Within PBEsol, AuBa2SbS4 in Pmmm (at 1.5 GPa) is found to have a unit-cell parameter a of 4.136 Å, a lattice parameter b of 5.464 Å, a crystal density of 5.567 g/cc and a mean nearest-neighbour distance of 2.744 Å. A two-dimensional structure of SnGeSb4Te8 (+4% biaxial strain in its plane) was studied in PBEsol, where its valence band maximum below the vacuum level equals 4.94 eV.